Calculated properties

- monoclinic HfO2 in P21/c, Ba on Hf's site next to Ti on Hf's site, charge -1, spin 1/2, about C1 symmetry, nucleus: Hf with 7 O at 2.04 to 2.20 Å, 2.15 Å from the atom with the most spin: PBEsol on HSE06 geometries (remark: this charge is never the stable one; the isotropic part lacks core polarization) Hf-177 isotropic HFCC -9.34 MHz, axial part (A∥ − A_iso)/2 of the ¹⁷⁷Hf hyperfine tensor -0.44 MHz
- HfZrO4 in Pc, La on Hf's site next to Si on Hf's site, polar orthorhombic phase, Hf and Zr in alternate (001) planes, charge 0, spin 1/2, about C1 symmetry, nucleus: Hf with 7 O at 2.07 to 2.20 Å, 2.14 Å from the atom with the most spin: DD-PBE0 on HSE06 geometries (remark: a lower, rearranged state exists; the isotropic part lacks core polarization) Hf-177 isotropic HFCC -13.7 MHz, axial part (A∥ − A_iso)/2 of the ¹⁷⁷Hf hyperfine tensor -0.49 MHz